Calculated properties

Task: estimate the ωB97X-D3(BJ) result for the reactant complex of the gas-phase protolysis SiBr3OH + H2O → SiBr2(OH)2 + HBr (singlet).
Answer: H-Br distance (bond that the reaction forms) 3.21 Å and H-Br Mayer bond order (bond that the reaction forms) 0.00